First-principles data

Q: What does DD-PBE0 on HSE06 geometries give for a Mn_Zr center in monoclinic ZrO₂ (charge -1, spin 2, about C1 symmetry, nucleus: Zr with 7 O at 2.06 to 2.31 Å, 3.3 Å from the atom with the most spin) (remark: hardly checked against measurements for such a metal; the isotropic part lacks core polarization)?
A: The ⁹¹Zr anisotropic hyperfine coupling constant b (A∥ = a + 2b) is -0.33 MHz.